Computed values

| formula | space group | theory | remark | formation energy referenced to the P4/mmm phases of BaSrHf2O6 and BaSrZr2O6 [meV/atom] |
|---|---|---|---|---|
| ordered Ba0.5Sr0.5Hf0.5Zr0.5O3 | P4/nmm | r²SCAN | doubtful: it includes the strain energy of another functional's geometry | -0.238 |
| ordered Ba0.5Sr0.5Hf0.25Zr0.75O3 | P4mm | optB86b-vdW | doubtful: it includes the strain energy of another functional's geometry | 0.106 |